Formula  Symmetry  Theory  Result
RbCuTiSeS2  P21/m  r2SCAN+SOC  spin-splitting energy ΔE (VB) 0.00 meV; coefficient α of the SOC-induced valence-band spin splitting 0.00 eV Å; spin splitting of the conduction band 0.00 meV; spin-splitting strength α in the conduction band 0.00 eV Å
GaSn3Zr5  No. 193  r2SCAN  mean atoms-in-molecules (AIM) basin volume for Zr 16.9 Å³; mean atoms-in-molecules (AIM) basin volume for Ga 20.9 Å³; mean atoms-in-molecules (AIM) basin volume for Sn 29.3 Å³
In6Sr5Y  No. 71  r2SCAN  incompressibility 35 GPa
AsCd2La2O2P  No. 99  r2SCAN  number of 4s electrons per arsenic atom in filled states 1.8; barycentre of the filled part of the As 4s band referenced to the valence band edge Ev -10.47 eV; number of 4p electrons per arsenic atom in filled states 4.4; barycentre of the filled part of the As 4p band referenced to the valence band edge Ev -2.17 eV; number of 3p electrons per phosphorus atom in filled states 4.4; barycentre of the filled part of the P 3p band referenced to the valence band edge Ev -2.31 eV
C18H14N2  No. 7  HSE06  calculated band-gap energy 3.80 eV
Al9B2CrO18  No. 1  r2SCAN+U  C24 -2.6 GPa; C25 -1.3 GPa; C26 0.9 GPa; C34 0.4 GPa; C35 -0.8 GPa; C36 1.9 GPa
AgBiTe2  No. 62  r2SCAN+rVV10  barycentre of the filled part of the Te 5s band referenced to the valence band edge Ev -10.81 eV; number of 5p electrons per tellurium atom in filled states 4.5; barycentre of the filled part of the Te 5p band referenced to the valence band edge Ev -2.29 eV
BiGe2La2  No. 127  r2SCAN+rVV10  calculated band-gap energy 0.00 eV
As2BaCoRh  No. 119  r2SCAN  Ba 5d projected DOS at the Fermi level (states/eV per Ba atom) 0.48; Co 3d projected DOS at the Fermi level (states/eV per Co atom) 0.65; Rh 4d projected DOS at the Fermi level (states/eV per Rh atom) 0.51; As 4s projected DOS at the Fermi level (states/eV per As atom) 0.022; As 4p projected DOS at the Fermi level (states/eV per As atom) 0.35
As2Ni4Yb  No. 136  r2SCAN  spectral width of the hyperbolic regime 0.00 eV; mean imaginary part of the interband dielectric function from 800 to 2500 nm 40
CrFe2K2Se4  No. 12  r2SCAN  me* 4.50 m_0
CoCrF6K  No. 2  r2SCAN+U  net magnetic moment μ 0.00 μB/atom